DFT results

A neutral missing In atom (site 3 of 3) in In₈RhCa₂ [P4/mmm] (33-atom cell, from the pure elements) was studied in PET-MAD-S 1.6 (machine-learned potential), where its E_form equals 1.10 eV.
Within LAK, a neutral Al-on-In antisite (next to 2 As and 2 P) in In3Al3P2As4 [C222] (24-atom cell, from the pure elements) (remark: doubtful: it includes the strain energy of another functional's geometry) is found to have an E_form of -0.44 eV.
Within r2SCAN meta-GGA, a neutral H vacancy in CsHF [C2/m] (24-atom cell, from the pure elements) is found to have an E_form of 2.29 eV.
Neutral antisite Cu on the Rh sublattice (next to 6 Al and 2 Cu) in Al₅CuRh₆ [C2/m] (36-atom cell, from the pure elements) was studied in DFT-LDA (remark: doubtful: it includes the strain energy of another functional's geometry), where its E_form equals 1.31 eV.
Within r2SCAN meta-GGA, a neutral Si vacancy in Co6BSi2 [P-62m] (27-atom cell, from the pure elements) is found to have an E_form of 2.08 eV.
Within GGA-PBEsol, neutral antisite S on the Te sublattice (site 1 of 4) in SnPb₅S₂Te₄ [Pm] (24-atom cell, from the pure elements) is found to have an E_form of -0.22 eV.
A neutral S vacancy (site 1 of 2) in La5AgS8 [I-4] (28-atom cell, from the pure elements) was studied in r2SCAN meta-GGA, where its E_form equals 3.17 eV.
Within MACE-MPA-0 (machine-learned potential), a neutral Cs vacancy in CsLa2CuSe4 [Cmcm] (32-atom cell, from the pure elements) is found to have an E_form of 2.37 eV.
Within HSE06 hybrid DFT, a neutral V vacancy in Ta2V3W [R-3m] (24-atom cell, from the pure elements) (remark: doubtful: it includes the strain energy of another functional's geometry) is found to have an E_form of 4.12 eV.
A neutral missing Ge atom (next to 1 C) in Sn₂Ge₃C [Cm] (30-atom cell, from the pure elements) was studied in GGA-PBEsol, where its E_form equals 0.32 eV.
A neutral missing N atom (site 5 of 8) in Al₇InN₈ [Pm] (32-atom cell, from the pure elements) was studied in r2SCAN+D3(BJ), where its E_form equals 6.32 eV.
A neutral H interstitial defect in In₈P₅As₂Sb [Amm2] (32-atom cell, from the pure elements) was studied in r2SCAN+SOC (remark: doubtful: it includes the strain energy of another functional's geometry), where its E_form equals 1.31 eV.